Q: What does DFT-PBEsol give for W randomly substituted for Ir in IrAl [Pm-3m] (defect-to-lattice-site ratio 6.1:100, corresponding to 12% of the iridium positions)?
A: The typical nearest-neighbour W–W separation is 3.16 Å, the typical nearest-neighbor distance from W to Ir is 3.01 Å, the typical nearest-neighbor distance from W to Al is 2.59 Å, the typical nearest-neighbour Ir–Ir separation is 2.97 Å, the typical nearest-neighbor distance from Ir to Al is 2.57 Å and the typical nearest-neighbour Al–Al separation is 2.97 Å.

Task: estimate the DFT-PBEsol result for randomly placed W atoms on Ni sites in NiSi2 [Fm-3m] (2.9 per 100 lattice sites, or 9% of the Ni sites).
Answer: typical nearest-neighbour W–W separation 3.40 Å, typical nearest-neighbor distance from W to Ni 3.85 Å, typical nearest-neighbor distance from W to Si 2.43 Å, typical nearest-neighbour Ni–Ni separation 3.72 Å, typical nearest-neighbor distance from Ni to Si 2.31 Å and typical nearest-neighbour Si–Si separation 2.62 Å